Formula  System  Theory  Remark  Result
clean β-Si3N4(10-10) surface  surface N atom (bonded to 3 Si; 2.0 Å below the adsorbate-free surface's top heavy atom) beside reacted BCl3 (split into BCl2 (on N) and Cl (on Si)), at a coverage of 0.76/nm²  r2SCAN ΔSCF on r2SCAN+rVV10 geometries  its lab check passed, but had no case like this; other products may be lower  core-level N 1s binding energy (from the vacuum level of the adsorbate-free surface, calibrated to one measured line) 403.49 eV; core-level N 1s binding-energy shift (relative to the substrate's own line) -0.03 eV; initial-state part of the N 1s shift (relative to the substrate's own line) 0.15 eV; final-state (screening) part of the N 1s shift (relative to the substrate's own line) -0.18 eV
HfO2(-111) (monoclinic, clean surface)  N atom (in C9H17N2Zr; bonded to 2 C and Zr, and to Hf of the surface; one of 2 alike) of the adsorbed product of the step ZrCp(NMe2)3 → Zr(C5H5)(NMe2)2* + NMe2*, at a coverage of 0.76/nm²  HSE06 ΔSCF on r2SCAN+rVV10 geometries  its lab check passed, but had no case like this; the product may have lower forms  core-level N 1s binding energy (from the vacuum level of the adsorbate-free surface, calibrated to one measured line) 403.52 eV
amorphous InGaZnO4 with 6.9 OH per nm²  N atom (in C12H33HfN4; bonded to 2 C and Hf; one of 2 alike) of reacted Hf(NEtMe)4 (turned into C12H33HfN4 (with H from the slab, on Ga and O)), coverage 0.43 per nm²  PBEsol ΔSCF on r2SCAN+rVV10 geometries  its lab check passed, but had no case like this; one small patch, and a learned potential made the glass; the surface is metastable, as it has a lower form; other products may be lower  core-level N 1s binding energy (from the vacuum level of the adsorbate-free surface, calibrated to one measured line) 402.21 eV
uncovered (110) face of tungsten  N atom (in CH3N; bonded to C, and to 3 W of the surface) of the adsorbed product of the step NMe2* → NMe* + CH3* (earlier: NMe2 is adsorbed alone), at a coverage of 0.88/nm²  PBEsol ΔSCF on r2SCAN+rVV10 geometries  its lab check passed, but had no case like this; the product may have lower forms  core-level N 1s binding energy (from the Fermi level, calibrated to one measured line) 397.76 eV
amorphous HfO2/amorphous In2O3 heterostructure  added N atom (bonded to 2 In at 2.05 to 2.08 Å and 2 Hf at 2.08 to 2.16 Å; 0.2 Å into the amorphous In2O3 from the interface) at an O vacancy with 2 N in place of 2 O beside it (charge +5; spin moment 1 μB; 0.7 Å into the amorphous In2O3 from the interface) in a stack  r2SCAN ΔSCF on HSE06 geometries  atoms' shifts narrowly missed their lab check; one small model of the interface; the mean of any spin-split line; includes a wider rearrangement of the stack; an unsure alignment; atoms move off their sites; the defect has rebonded away from its first site  core-level N 1s binding energy (from the valence band maximum of amorphous In2O3, calibrated to one measured line) 394.17 eV
hydroxylated α-Al2O3(0001) slab carrying 15.3 bridging OH groups per square nanometer of surface  N atom (in a molecule with no bond to the surface; bonded to 2 C and Si; accepting an H bond from O) of intact adsorbed SiMe3(NEt2), at a coverage of 0.73/nm²  HSE06 ΔSCF on r2SCAN+rVV10 geometries  its lab check passed, but had no case like this  core-level N 1s binding energy (from the vacuum level of the adsorbate-free surface, calibrated to one measured line) 402.87 eV
α-cristobalite SiO2(101) surface with 4.9 single silanol groups per nm²  N atom (in C10H26MoN3O; bonded to H, C and Mo) of the adsorbed product of the step O-Mo(NtBu)2(NMe2)* + H2O → O-Mo(NtBu)(NHtBu)(NMe2)(OH)* (earlier: Mo(NtBu)2(NMe2)2 binds at O-H and loses NMe2 as HNMe2), at a coverage of 0.61/nm²  r2SCAN ΔSCF on r2SCAN+rVV10 geometries  its lab check passed, but had no case like this; the product may have lower forms  core-level N 1s binding energy (from the vacuum level of the adsorbate-free surface, calibrated to one measured line) 403.74 eV
bare InP(110)  N atom (bonded to 2 C and Si, and to In of the surface) of intact adsorbed SiMe3(NMe2), coverage 0.68 per nm²  r2SCAN ΔSCF on r2SCAN+rVV10 geometries  its lab check passed, but had no case like this  core-level N 1s binding energy (from the vacuum level of the adsorbate-free surface, calibrated to one measured line) 404.17 eV
clean hexagonal La2O3(0001)  N atom (bonded to 2 C and Hf, and to La of the surface; one of 3 alike) of intact adsorbed HfCp(NMe2)3, at a coverage of 0.83/nm²  PBEsol ΔSCF on r2SCAN+rVV10 geometries  its lab check passed, but had no case like this; a little less sure, as it converged slowly  core-level N 1s binding energy (from the vacuum level of the adsorbate-free surface, calibrated to one measured line) 402.58 eV
Ge(100)-(2×1), with one OH and one H on each dimer, and every OH on the same side of the row  N atom (in C11H24HfN3; bonded to 2 C and Hf; accepting an H bond from O; one of 2 alike) of reacted HfCp(NMe2)3 (turned into C11H24HfN3 (with H from the slab, on O)), coverage 0.78 per nm²  PBEsol ΔSCF on r2SCAN+rVV10 geometries  its lab check passed, but had no case like this; other products may be lower  core-level N 1s binding energy (from the vacuum level of the adsorbate-free surface, calibrated to one measured line) 402.01 eV
uncovered (110) face of tantalum  N atom (in C2H5N; bonded to 2 C, and to 3 Ta of the surface) of reacted SiMe2(NMe2)2 (split into C4H12NSi (on Ta), C2H5N (on Ta) and H (on Ta)), at a coverage of 0.81/nm²  r2SCAN ΔSCF on r2SCAN+rVV10 geometries  its lab check passed, but had no case like this; other products may be lower  core-level N 1s binding energy (from the Fermi level, calibrated to one measured line) 398.56 eV
bare InAs(110)  N atom (in C2H6N; bonded to 2 C, and to In of the surface) of the adsorbed product of the step SiMe3(NMe2) → SiMe3* + NMe2*, coverage 0.64 per nm²  r2SCAN ΔSCF on r2SCAN+rVV10 geometries  its lab check passed, but had no case like this; the product may have lower forms  core-level N 1s binding energy (from the vacuum level of the adsorbate-free surface, calibrated to one measured line) 401.55 eV
clean, distorted cubic TaN(100) surface  N atom (bonded to 2 C and Hf, and to Ta of the surface; N-C 1.47 to 1.49 Å, N-Hf 2.28 Å, N-surface Ta 2.32 Å; one of 2 alike) of intact adsorbed Hf(NEtMe)4, at a coverage of 0.65/nm²  RPBE ΔSCF on r2SCAN+rVV10 geometries  its lab check passed, but had no case like this; the thin slab distorts; the surface is metastable, as it has a lower form; the slab is probably too thin, so it may be 0.4 eV off; the hole is probably overscreened in this small cell  core-level N 1s binding energy (from the Fermi level, calibrated to one measured line) 399.16 eV; core-level N 1s binding-energy shift (relative to the substrate's own line) 0.71 eV
bare Si(100) slab with p(2×2) dimer buckling  N atom (in C8H21N2Si; bonded to H, C and Si, and to Si of the surface) of reacted SiH2(NHtBu)2 (split into C8H21N2Si (on Si) and H (on Si)), at a coverage of 0.42/nm²  r2SCAN ΔSCF on r2SCAN+rVV10 geometries  its lab check passed, but had no case like this; other products may be lower  core-level N 1s binding energy (from the vacuum level of the adsorbate-free surface, calibrated to one measured line) 404.73 eV
bare TiN(100)  N atom (in C3H10NSi; bonded to H and Si, and to Ti of the surface) of the adsorbed product of the step SiMe3(NHSiMe3) → SiMe3* + NHSiMe3*, coverage 0.86 per nm²  PBEsol ΔSCF on r2SCAN+rVV10 geometries  its lab check passed, but had no case like this; the program warned about the relaxation's electronic state; the product may have lower forms; the hole is probably overscreened in this small cell  core-level N 1s binding energy (from the Fermi level, calibrated to one measured line) 397.29 eV; core-level N 1s binding-energy shift (relative to the substrate's own line) -0.14 eV
bare Cu(100)  N atom (in N2; bonded to N) of reacted N2O (split into N2 (on Cu) and O (on Cu)), coverage 0.99 per nm²  PBEsol ΔSCF on r2SCAN+rVV10 geometries  other products may be lower  core-level N 1s binding energy (from the Fermi level, calibrated to one measured line) 399.60 eV